Calculated properties

Crystal	System	Theory	Remark	IIR per cell (E ⊥ surface) [km/mol]
amorphous SiO2 with 4.1 OH per nm²	band of the Si-O stretch of OH bonded to Si (mixed with the motion of the slab's own bonds; one mode per cell) at the reacting site after the step O-H* + (O)2HfCl2* → (O)3HfCl* + HCl (earlier: HfCl4 binds at O-H and loses Cl as HCl, then the grafted group loses Cl as HCl to another O-H), 1.5 nm² cell	rev-vdW-DF2	not checked against measurements; one small patch, and a learned potential made the glass; the product may have lower forms	19
H-passivated Si(100)-2×1 surface made up of H–Si–Si–H dimers	band of the rock of CH3 bonded to O (4 modes per cell) at the reacting site after the step Si-H* + Si(nPr)(OMe)3 → Si-Si(nPr)(OMe)2* + MeOH, 1.2 nm² supercell	rev-vdW-DF2	not checked against measurements; the product may have lower forms	1.0